Computed values

* SmCoSi in P4/nmm: DFT (r2SCAN) (remark: 4f moments left out) largest atomic moment 0.90 μB, magnetisation 0.00 T, size of the spin polarisation at Fermi level 0.00 %, lead of parallel spins over the best other order -13 meV per magnetic atom
* SrMgFeP$_{2}$O$_{8}$ in P-1: r2SCAN+U largest atomic moment 3.39 μB, magnetisation 0.00 T, lead of parallel spins over the best other order -1 meV per magnetic atom
* VWNi$_{6}$ intermetallic in P4/mmm: DFT (r2SCAN) (remark: the magnetic order is undecided) largest atomic moment 0.20 μB, magnetisation 0.02 T, size of the spin polarisation at Fermi level 15 %, lead of parallel spins over the best other order -3 meV per magnetic atom
* calcium vanadium oxide Ca$_{2}$VO$_{3}$ in P-3m1: DFT (r2SCAN) largest atomic moment 2.15 μB, magnetisation 0.00 T, lead of parallel spins over the best other order -136 meV per magnetic atom
* V$_{2}$MoRu intermetallic in F-43m: DFT (r2SCAN) largest atomic moment 0.76 μB, magnetisation 0.00 T, size of the spin polarisation at Fermi level 49 %, lead of parallel spins over the best other order -10 meV per magnetic atom
* ZrV2H4 in I41/a: DFT (r2SCAN) (remark: the magnetic order is undecided) largest atomic moment 0.30 μB, magnetisation 0.00 T, size of the spin polarisation at Fermi level 0.00 %, lead of parallel spins over the best other order -1 meV per magnetic atom
* Nb$_{6}$GaSn intermetallic in Pm-3: r2SCAN+rVV10 (remark: the magnetic order is undecided) largest atomic moment 0.15 μB, magnetisation 0.13 T, size of the spin polarisation at Fermi level 2 %, lead of parallel spins over the best other order 3 meV per magnetic atom
* copper vanadium oxide Cu$_{3}$V$_{4}$O$_{12}$ in Im-3: DFT (r2SCAN) largest atomic moment 0.47 μB, magnetisation 0.06 T, size of the spin polarisation at Fermi level 100 %